Computed values

## Pb3CdTe4 (space group R-3m)
PET-OMAD-S (machine-learned potential) results
bulk modulus K: 43 GPa

## ZrNiPdSi2 (space group I-4m2)
HSE06 results
bulk modulus K: 178 GPa

## LaRhGa4Si2 (space group P4/mmm)
HSE06 results
bulk modulus K: 101 GPa

## SrNiPdSi (space group R3m)
SevenNet-l3i5 (machine-learned potential) results
bulk modulus K: 73 GPa

## Ca2Fe2Cu (space group Immm)
SevenNet-l3i5 (machine-learned potential) results
remark: not the ground state; doubtful: it relaxed to a cell whose proportions differ from the given one's by over 8%
bulk modulus K: 44 GPa

## Nb2Mn3Au (space group P63/mmc)
r²SCAN results
bulk modulus K: 243 GPa

## K2MgGeS4 (space group I-42m)
BLYP+D3 results
bulk modulus K: 25 GPa

## N (nitrogen) (space group P21), at a pressure of 4 GPa
rev-vdW-DF2 results
bulk modulus K: 22 GPa
measured: N (solid) at ambient pressure: bulk modulus = 1.2 GPa (isothermal)